First-principles data

Crystal; Space group; System; Method; Remark; Result
a-SiOC with 9% C and no H, with a single Mg interstitial; -; net charge 0, mean of per-cell minimum-energy sites; r2SCAN+rVV10 on r2SCAN geometries; "not checked against measurements; the glass is a bond-switching model"; "formation energy in the Mg-rich limit (bulk Mg reference) -0.59 eV; dissolution energy with respect to a free Mg atom -2.40 eV"
amorphous indium gallium zinc oxide with an atomic ratio of In:Ga:Zn = 2:1:3; -; "In atom (bonded to 6 O; 2.31 Å from the defect) at an O vacancy with one H 3.7 Å away (charge +1; as H on metal; the missing O was bonded to 3 In and 2 Zn; the metals nearest to the vacant site are Zn at 2.2 Å, In at 2.2 Å, In at 2.3 Å, In at 2.5 Å and Zn at 2.5 Å)"; r²SCAN; "not checked against measurements; a learned potential made the glass; without the cell's charged background, about 0.2 eV higher per unit of positive charge; with the core hole its sign may differ"; "ΔEB(In 1s, initial state) with respect to the pristine-film In average -0.07 eV; initial-state In 1s core-level binding energy shift relative to the same atom in the defect-free structure 0.10 eV"
amorphous InGaZnO4 with 6.9 OH per nm²; -; "N atom (in C4H13N2OZr; bonded to 2 C and Zr) of the adsorbed product of the step O-Zr(NMe2)3* + H2O → O-Zr(NMe2)2(OH)* + HNMe2 (earlier: Zr(NMe2)4 binds at O-H and loses NMe2 as HNMe2), coverage 0.86 per nm²"; PBEsol ΔSCF on r2SCAN+rVV10 geometries; "its lab check passed, but had no case like this; one small patch, and a learned potential made the glass; the surface is metastable, as it has a lower form; the product may have lower forms"; N 1s binding energy (referenced to the vacuum level of the adsorbate-free surface, calibrated to one measured line) 402.70 eV
beta-Ga2O3; C2/m, no. 12; complex formed by gallium-site titanium and gallium-site germanium (Ti(Ga)–Ge(Ga)), charge +1, spin 1/2, on the Ga site with 4 O at a mean 1.84 Å and the Ga site with 6 O at a mean 2.00 Å, about C1 symmetry, nucleus: Ga with 6 O at 1.93 to 2.04 Å, 3.11 Å from the atom with the most spin; HSE; "rough, as it's sensitive to the k-mesh; the isotropic part lacks core polarization"; "A_iso(⁶⁹Ga) 77.7 MHz; dipolar hyperfine coupling T(⁶⁹Ga) (A∥ = A_iso + 2T) 0.95 MHz"
monoclinic HfO2; -; complex formed by hafnium-site zirconium and hafnium-site tin (Zr(Hf)–Sn(Hf)), charge -2, atom: O with 1 Zr at 1.98 Å, 1 Hf at 2.08 Å and 1 Sn at 2.17 Å, 2.0 Å from the defect; PBEsol ΔSCF on r2SCAN geometries; such values missed their lab check; "O 1s BE shift referenced to the same crystallographic site in the pristine host -0.80 eV; ΔEB(O 1s) relative to the perfect-crystal O site average -1.03 eV"
reaction SiHCl3* → SiHCl2* + Cl* on Si-terminated TaSi2(10-12) precovered with 7.9 CH3O per nm²; -; A = 1.53 nm²; rev-vdW-DF2; "this method missed its lab check on clean surfaces' barriers; the surface itself rearranges; the layer rearranges into a lower form than its reference; an adsorbed state may be short-lived; the layer has a lower arrangement that the search missed; counts from the reactant's rearranged layer; the top may be too high, as its layer is in a higher form than the reactant's; the search may have missed a lower arrangement of the layer; may include a further rebuilding of the surface; the barrier may be too low, as DFT didn't follow the whole path"; ETS − EIS, with the adsorbed reactant as initial state 0.88 eV
amorphous In-Zn oxide (In:Zn = 2:1); -; "In atom (with a share of the trapped electrons; neighbours O at 2.13, 2.27, 2.28, 2.34 and 2.43 Å; nearest metal In at 2.88 Å; 1.66 Å from the defect) at an O vacancy (charge 0; the missing O was bonded to 3 In; nearest metals In at 1.3 Å, In at 1.7 Å, In at 3.4 Å, Zn at 3.5 Å and In at 3.5 Å)"; LAK ΔSCF on r2SCAN geometries; "not checked against measurements; a learned potential made the glass; the structure isn't a minimum in HSE06; it may ionize in a larger cell; includes a lasting rearrangement of the glass"; In 3d core-level binding energy shift relative to the In average in the defect-free film -0.62 eV
Ta2N; P-3m1; free-standing 0.82 nm diameter [10-10] nanowire, 21 atoms per repeat, as Ta14N7, 300 K, current along the wire; PBEsol on rescaled r2SCAN geometries; not checked against measurements; "conductance in the ballistic limit 2.22 G₀; Sharvin conductance per unit area 0.329 ×10¹⁵ S/m²; ballistic conductance per unit area relative to bulk 0.472; conductivity ratio σ/σ_bulk assuming equal, constant relaxation times 0.108; G↑/(G↑ + G↓) in the ballistic limit (↑ = majority spin) 52 %"
Ir1 O2; P4_2/mnm, no. 136; interstitial helium diffusion, at 1 bar He, parallel to [001] (fastest direction), dilute-solution model ignoring compound formation; r2SCAN+rVV10 + harmonic transition-state theory on rescaled r2SCAN geometries and vibrations; "not checked against measurements; rough, as the barrier is comparable to kT"; "base-10 logarithm of the permeability in atoms per meter per second at 100 °C -13.1; base-10 logarithm of the permeability in atoms per meter per second at 400 °C -0.3; base-10 logarithm of the permeability in atoms per meter per second at 800 °C 5.7"
isolated Ag_ad on Pt(111) (biaxial tension, ε = 1.5%); -; -; transition-state theory on RPBE with PBEsol's prefactor; not checked against measurements; "rate constant k_hop(25 °C) per path, easiest direction 2.5e+10 s⁻¹; rate constant k_hop(100 °C) per path, easiest direction 5.8e+10 s⁻¹"
θ-Al2O3; -; complex formed by the aluminum vacancy and oxygen-site nitrogen (V(Al)–N(O)), charge -1, spin 1/2, on the Al site with 4 O at a mean 1.77 Å and the O site with 3 Al at a mean 1.79 Å, about C1 symmetry, nucleus: O with 4 Al at 1.78 to 2.03 Å, 2.89 Å from the atom with the most spin; r2SCAN on HSE06 geometries; "this charge is never the stable one; in a test radical the isotropic part was over 25% off the all-electron value"; "¹⁷O hyperfine coupling (Axx + Ayy + Azz)/3 -5.09 MHz; A_dip(¹⁷O) (A∥ = A_iso + 2A_dip) -1.90 MHz"
amorphous indium gallium zinc oxide with an atomic ratio of In:Ga:Zn = 3:1:2; -; "Zn atom (bonded to 4 O; 3.96 Å from the defect) at interstitial H (charge +1; as a hydroxyl; nearest metals Zn at 2.5 Å, In at 2.5 Å, In at 2.8 Å, In at 2.9 Å and Ga at 2.9 Å)"; LAK on r2SCAN geometries; "such values missed their lab check; a learned potential made the glass"; ⁶⁷Zn NQCC (C_Q) 16.8 MHz
4H-SiC; -; complex formed by interstitial carbon and silicon-site aluminum (C(i)–Al(Si)), 4H polytype, charge +3, Cs symmetry, local vibrational mode: the 3rd highest of 7 found about its light atoms; r²SCAN; "further local modes may be missing; may lie within the host's longitudinal optical band"; "mode KE fraction on one C at 1.87 Å from defect Al (higher of 2 values) 0.30; lesser of the fractional contributions to the mode kinetic energy from the 2 C neighbours 1.87 Å away from the Al of the defect 0.30; kinetic energy distribution (KED) fraction for the Al atom in the defect 0.13"
silicon (100) surface (2×1) whose dimers each carry one hydrogen atom and one OH group, with all the groups on the same side of the row; -; "C atom (in a molecule with no bond to the surface; bonded to 2 O and C) of intact adsorbed CF3COOH, at a coverage of 0.85/nm²"; r2SCAN+rVV10; "the surface is metastable, as it has a lower form; at best metastable, as a reacted form is lower"; "smallest bonded C–O distance 1.21 angstrom; largest bond length d(C–O) 1.30 angstrom; bond length d(C-C) 1.55 angstrom; vertical offset Δz from the highest non-H atom of the pre-adsorption surface 1.3 angstrom"
the gas-phase dissociative ionization e⁻ + S(OH)(OtBu) → S(OtBu) + OH⁺ + 2 e⁻; -; -; ωB97M-V//ωB97X-D3(BJ); not checked against measurements; Eth (thermochemical, 0 K) 16.10 eV
P substituting for Si at the coincidence interface of Pnma NiSi(010) with two sheets of graphene; -; substituting on the most open Si site, one solute atom per 1.13 nm², matched at 4:21 surface cells, rotated by 12.6°, graphene strained by 2.4% and 1%; r2SCAN+rVV10; "not checked against measurements; an idealized interface, with no sites tried inside the graphene"; segregation energy relative to a substitutional site in bulk NiSi (negative = favorable segregation) -0.74 eV